Simulation summary

We ran WC on hexagonal Cd5La (space group P6/mmm, #191) (lattice parameters set to LaAg5 values) and found that its average DOS within approximately ±0.2 eV of the Fermi level is 0.407 states/eV per atom.

When W3Rh2Pt (space group P3m1) is calculated with PBEsol, the average DOS within approximately ±0.2 eV of the Fermi level is 0.915 states/eV per atom, the direction-averaged ωp is 5.584 eV, the in-plane Drude plasma frequency is 6.422 eV, the unscreened plasma frequency along c is 3.326 eV, the directionally averaged resistivity–mean free path product is 7.544 10⁻¹⁶ Ω m² and the ρ0λ within the basal plane is 5.902 10⁻¹⁶ Ω m².